Computed values

CrNbS4 (space group Cmmm) by DFT-PBEsol -> unit cell dimension a 8.028 Å, cell parameter along the b axis 8.151 Å, c 3.357 Å, ρ 4.129 g cm⁻³, average nearest-neighbor distance ⟨dNN⟩ 2.327 Å